{"formula": "tetragonal TiNiSb", "sg": "No. 129", "xc": "r²SCAN", "lowest q = 0 optical phonon frequency ν_opt (minus sign if imaginary) [cm^-1]": 58.76}
{"formula": "tetragonal Au₄Cr", "sg": "No. 87", "xc": "SevenNet-l3i5 (machine-learned potential)", "remark": "not the ground state", "lowest q = 0 optical phonon frequency ν_opt (minus sign if imaginary) [cm^-1]": 42.91}
{"formula": "monoclinic CsK₃NaH₅", "sg": "No. 8", "xc": "PBEsol", "atomic volume [Å³/atom]": 22}
{"formula": "hexagonal Co₃Ir", "sg": "No. 187", "xc": "r²SCAN+rVV10", "atomic volume [Å³/atom]": 12}
{"formula": "15R-zinc(II) sulfide", "case": "+1.6% biaxial strain in (0001), no Poisson relaxation", "xc": "r²SCAN", "mean nearest-neighbor separation [Å]": 2.354, "shortest S–neighbor distance in the first coordination shell [Å]": 2.350, "distance from S to its farthest first-shell neighbor [Å]": 2.362}
{"formula": "trigonal InGa₃AsSb₃", "sg": "No. 156", "case": "in the InGa₃PSb₃ lattice", "xc": "r²SCAN", "lowest q = 0 optical phonon frequency ν_opt (minus sign if imaginary) [cm^-1]": 30.68}
{"formula": "Hf3S2SeTe3", "sg": "R3", "xc": "rev-vdW-DF2", "remark": "without LO-TO splitting", "highest-frequency Γ mode without LO–TO splitting [cm^-1]": 276}
{"formula": "wolframite-type scandium tantalate", "case": "-1% uniaxial deformation along [010]", "xc": "GW (G0W0@HSE06)", "theoretical Eg (direct) [eV]": 6.494}